compound, symmetry, functional, remark, effective mass of electrons [mₑ]
Sn2Al2Si2O11, P-1, r2SCAN+D3(BJ), -, 0.51
GaAuBe2Se4, I-42m, PBEsol+D3(BJ), -, 0.14
ordered YAl0.5In0.5I4, P-1, LMBJ, doubtful, 1.13
LaMgNS, R3m, MGGAC, -, 0.71